First-principles data

## amorphous InGaZnO4 with a low mass density of 5.24 g cm⁻³, Zn atom (bonded to 4 O; 3.06 Å from the defect) at an O vacancy holding one H (charge -1; as H on metal; the missing O was bonded to 2 In and 2 Zn; nearest metals In at 1.7 Å, Zn at 1.8 Å, In at 2.1 Å, Zn at 2.3 Å and Ga at 3.4 Å)
r2SCAN results
remark: not checked against measurements; a learned potential made the glass; it may ionize in a larger cell; metals trap two of the electrons, and in HSE06 such forms are almost never as stable as charge +1; without the cell's charged background, about 0.2 eV higher per unit of positive charge; with the core hole its sign may differ
Zn 1s binding energy shift without final-state effects, relative to the Zn average in the defect-free film: -0.16 eV
initial-state Zn 1s core-level shift (CLS) from the same atom's binding energy in the pristine structure: -0.03 eV

## a-In-Zn-O (cation ratio In:Zn = 1:3), Zn atom (bonded to 4 O; 2.43 Å from the defect) at an O vacancy holding two H (charge +2; as one H on metal and a hydroxyl; the missing O was bonded to 3 In and 1 Zn; nearest metals Zn at 2.1 Å, In at 2.1 Å, In at 2.2 Å, In at 2.7 Å and Zn at 2.8 Å)
r2SCAN results
remark: not checked against measurements; a learned potential made the glass; without the cell's charged background, about 0.2 eV higher per unit of positive charge; with the core hole its sign may differ
Zn 1s binding energy shift without final-state effects, relative to the Zn average in the defect-free film: 0.51 eV
initial-state Zn 1s core-level shift (CLS) from the same atom's binding energy in the pristine structure: 0.26 eV

## a-In-Zn-O (cation ratio In:Zn = 1:1), Zn atom (bonded to 4 O; 3.99 Å from the defect) at interstitial H (charge -1; as a hydroxyl; nearest metals Zn at 2.4 Å, Zn at 2.6 Å, Zn at 2.7 Å, Zn at 2.7 Å and Zn at 2.9 Å)
r2SCAN results
remark: not checked against measurements; a learned potential made the glass; it may ionize in a larger cell; metals trap two of the electrons, and in HSE06 such forms are almost never as stable as charge +1; includes a lasting rearrangement of the glass; without the cell's charged background, about 0.2 eV higher per unit of positive charge; with the core hole its sign may differ
Zn 1s binding energy shift without final-state effects, relative to the Zn average in the defect-free film: -0.14 eV
initial-state Zn 1s core-level shift (CLS) from the same atom's binding energy in the pristine structure: -0.07 eV

## amorphous In-Ga-Zn oxide (In:Ga:Zn = 5:1:6), Zn atom (neighbours O at 1.93, 1.96, 1.99 and 2.02 Å; nearest metal Zn at 2.76 Å), defect-free, quenched sample 3
r2SCAN results
remark: not checked against measurements; a learned potential made the glass
Zn 1s binding energy shift without final-state effects, relative to the Zn average in the defect-free film: -0.08 eV

## amorphous In-Ga-Zn oxide (In:Ga:Zn = 1:3:2), Zn atom (neighbours O at 1.96, 1.98 and 2.06 Å; H at 1.67 Å; nearest metal In at 2.92 Å; 1.67 Å from the defect) at interstitial H (charge -1; as H on metal; nearest metals Zn at 1.7 Å, In at 1.8 Å, Ga at 2.8 Å, In at 3.2 Å and Zn at 3.2 Å)
r2SCAN results
remark: not checked against measurements; a learned potential made the glass; the structure isn't a minimum in HSE06; usually not the lowest form at this charge; without the cell's charged background, about 0.2 eV higher per unit of positive charge; with the core hole its sign may differ
Zn 1s binding energy shift without final-state effects, relative to the Zn average in the defect-free film: 0.50 eV
initial-state Zn 1s core-level shift (CLS) from the same atom's binding energy in the pristine structure: 0.67 eV

## amorphous In-Zn oxide (In:Zn = 1:2), Zn atom (bonded to 4 O; 3.96 Å from the defect) at interstitial H (charge +1; as a hydroxyl; nearest metals Zn at 2.4 Å, Zn at 2.6 Å, Zn at 2.6 Å, In at 2.7 Å and Zn at 2.8 Å)
r2SCAN results
remark: not checked against measurements; a learned potential made the glass; without the cell's charged background, about 0.2 eV higher per unit of positive charge; with the core hole its sign may differ
Zn 1s binding energy shift without final-state effects, relative to the Zn average in the defect-free film: 0.10 eV
initial-state Zn 1s core-level shift (CLS) from the same atom's binding energy in the pristine structure: 0.06 eV

## a-Ga-Zn-O (cation ratio Ga:Zn = 1:2), Zn atom (with a share of the trapped electrons; neighbours O at 1.95, 1.99 and 2.17 Å; nearest metal Zn at 2.49 Å; 1.84 Å from the defect) at an O vacancy (charge 0; the missing O was bonded to 4 Zn; nearest metals Zn at 1.5 Å, Zn at 1.5 Å, Zn at 1.8 Å, Ga at 2.9 Å and Zn at 3.0 Å)
r2SCAN results
remark: not checked against measurements; a learned potential made the glass; with the core hole its sign may differ
Zn 1s binding energy shift without final-state effects, relative to the Zn average in the defect-free film: 0.41 eV
initial-state Zn 1s core-level shift (CLS) from the same atom's binding energy in the pristine structure: 0.58 eV

## non-crystalline In–Ga–Zn oxide with [In]:[Ga]:[Zn] = 1:3:6, Zn atom (bonded to 4 O; 3.12 Å from the defect) at interstitial H (charge -1; as a hydroxyl; nearest metals Ga at 2.3 Å, Zn at 2.4 Å, Zn at 2.5 Å, Zn at 2.6 Å and Zn at 2.6 Å)
r2SCAN results
remark: not checked against measurements; a learned potential made the glass; metals trap two of the electrons, and in HSE06 such forms are almost never as stable as charge +1; includes a lasting rearrangement of the glass; without the cell's charged background, about 0.2 eV higher per unit of positive charge; with the core hole its sign may differ
Zn 1s binding energy shift without final-state effects, relative to the Zn average in the defect-free film: -0.34 eV
initial-state Zn 1s core-level shift (CLS) from the same atom's binding energy in the pristine structure: -0.22 eV

## non-crystalline In–Ga–Zn oxide with [In]:[Ga]:[Zn] = 2:1:1, Zn atom (bonded to 4 O; 3.49 Å from the defect) at an O vacancy holding one H (charge +1; as H on metal; the missing O was bonded to 2 In and 2 Zn; nearest metals Zn at 1.8 Å, Zn at 2.0 Å, In at 2.3 Å, In at 2.6 Å and Ga at 3.4 Å)
r2SCAN results
remark: not checked against measurements; a learned potential made the glass; without the cell's charged background, about 0.2 eV higher per unit of positive charge; with the core hole its sign may differ
Zn 1s binding energy shift without final-state effects, relative to the Zn average in the defect-free film: -0.27 eV
initial-state Zn 1s core-level shift (CLS) from the same atom's binding energy in the pristine structure: -0.01 eV

## non-crystalline In–Ga–Zn oxide with [In]:[Ga]:[Zn] = 1:1:4, Zn atom (bonded to 4 O; 3.63 Å from the defect) at an O vacancy (charge +2; the missing O was bonded to 1 In and 3 Zn; nearest metals Zn at 1.9 Å, Zn at 2.1 Å, In at 2.2 Å, Zn at 2.5 Å and Zn at 3.6 Å)
r2SCAN results
remark: not checked against measurements; a learned potential made the glass; without the cell's charged background, about 0.2 eV higher per unit of positive charge; with the core hole its sign may differ
Zn 1s binding energy shift without final-state effects, relative to the Zn average in the defect-free film: 0.44 eV
initial-state Zn 1s core-level shift (CLS) from the same atom's binding energy in the pristine structure: 0.00 eV

## amorphous In-Ga-Zn oxide (In:Ga:Zn = 1:1:2), Zn atom (bonded to 4 O; 3.39 Å from the defect) at interstitial H (charge -1; as H on metal; nearest metals Zn at 1.7 Å, In at 2.1 Å, Zn at 2.3 Å, Ga at 2.6 Å and In at 3.2 Å)
r2SCAN results
remark: not checked against measurements; a learned potential made the glass; usually not the lowest form at this charge; without the cell's charged background, about 0.2 eV higher per unit of positive charge; with the core hole its sign may differ
Zn 1s binding energy shift without final-state effects, relative to the Zn average in the defect-free film: -0.17 eV
initial-state Zn 1s core-level shift (CLS) from the same atom's binding energy in the pristine structure: -0.03 eV